DFT results

| formula | space group | case | theory | result |
|---|---|---|---|---|
| W3MoSe4Te4 | Pmm2 | -1.5% biaxial strain in the (010) plane | PBE+D3(BJ) | effective mass of electrons 0.51 m_e |
| Hg2MgZn3Se6 | P1 | P1 order with 43% unlike pairs | PET-MAD-S 1.6 (machine-learned potential) | formation energy -0.76 eV atom⁻¹ |
| Bi₂Sb₂Te₃Se₃ | - | freestanding sheet, isotropic in-plane strain of +0.8% | DFT-PBE | theoretical band gap Eg 0.42 eV |
| cubic CoAg | #221 | - | DFT (LDA) | near-Fermi-level density of states (DOS, window half-width ≈ 0.2 eV) 1.135 states/eV per atom; spin polarisation near the Fermi level -73.34 %; largest on-site spin moment 1.570 μ_B |